When PdF2-type NiF2 [Pa-3] is calculated with r2SCAN+U, the calculated band gap is 4.7 eV. Measurements on NiF2 (P42/mnm) find a band gap of 9.0 eV.